First-principles data

[r2SCAN] the bcc Mo(110) / D513 Ni2Al3(11-20) junction, listed from the bottom up, matched at 9:2 surface cells, strained by up to 1.9%, each crystal's close-packed rows turned from the last one's by 12° (remark: an idealized interface): interface interlayer spacing, Mo below, Ni2Al3 above = 2.26 Å, closest Mo–Al contact across the lower Mo/upper Ni2Al3 interface = 2.62 Å, closest Mo–Ni contact across the lower Mo/upper Ni2Al3 interface = 2.55 Å
[r2SCAN] Si-terminated fluorite CoSi2(111) / MnP-type NiSi(010) junction, from bottom to top, interface supercell of 9:4 surface cells, strain no more than 2.3%, close-packed rows 14° off those of the crystal before (remark: an idealized interface): interlayer spacing (between the lower CoSi2 and the upper NiSi) = 1.84 Å, shortest Si-Si distance (between the lower CoSi2 and the upper NiSi) = 2.32 Å, d_min(Si–Ni) between the lower CoSi2 and the upper NiSi = 2.21 Å, d_min(Co–Si) between the lower CoSi2 and the upper NiSi = 2.41 Å, d_min(Co–Ni) between the lower CoSi2 and the upper NiSi = 2.49 Å